Computed values

Crystal	Symmetry	Case	Method	Remark	Result
α-Al₂O₃	-	point defect Tiᵢ	r2SCAN with HSE06 band edges	a lower state may be missing; the guest may have taken a host atom's site; an unsure finite-size correction	zero-phonon energy for electron capture at a centre of charge +4 4.95 eV; relaxation energy for electron capture in charge state +4 1.26 eV; average vibrational quantum for electron capture by a centre of charge +4 91 meV; Huang–Rhys factor (lower bound) for electron capture in the +4 charge state 13.8; classical electron capture barrier ΔEb (initial charge +4) 2.72 eV; emission FWHM at 300 K for electron capture in charge state +4 0.82 eV
Al1 As1	-	point defect Li_Al	HSE06	-	zero-phonon energy for electron capture at a centre of charge -1 1.39 eV; relaxation energy for electron capture in charge state -1 0.30 eV; average vibrational quantum for electron capture by a centre of charge -1 37 meV; Huang–Rhys factor (lower bound) for electron capture in the -1 charge state 8.2; classical electron capture barrier ΔEb (initial charge -1) 0.96 eV; free-to-bound emission peak (radiative electron capture, initial q = -1) 1.08 eV
ceria (CeO2)	Fm-3m	F on O's site	HSE06	this method missed its lab check on levels	no-phonon line energy for hole trapping by the defect in charge state 0 2.99 eV; dFC (hole capture, initial charge state 0) 0.74 eV; mean phonon energy Eph for capture of a hole by the 0 charge state 64 meV; lower bound on the electron–phonon coupling strength (Huang–Rhys S) for hole capture at defect charge 0 11.6; classical activation barrier to radiationless hole capture at a centre of charge 0 1.72 eV; PL band maximum ħω_max for radiative capture of a VBM hole in charge state 0 2.25 eV
zinc-blende ZnSe	F-43m	interstitial Cr	DD-RSH-CAM	a lower state may be missing; this method missed its lab check on levels	zero-phonon energy for electron capture at a centre of charge +2 1.72 eV; relaxation energy for electron capture in charge state +2 0.41 eV; free-to-bound emission peak (radiative electron capture, initial q = +2) 1.31 eV; emission FWHM at 300 K for electron capture in charge state +2 0.35 eV